Simulation summary

compound & space group & system & theory & result \\
\hline
h-BN & P63/mmc & O on N's site next to O on N's site, at the measured lattice, charge -1, spin 1/2, about C1 symmetry & r2SCAN on HSE06 geometries & net spin on all the B atoms 0.83 electrons; net spin on all the N atoms 0.08 electrons; net spin on all the O atoms 0.09 electrons \\
beta-SiC & - & (B_Si + B_Si) complex, 3C polytype, charge state -1, S = 1/2, approximately Cs symmetry & DFT-HSE06 & net spin on all the B atoms 0.05 electrons; net spin on all the C atoms 0.89 electrons; net spin on all the Si atoms 0.07 electrons \\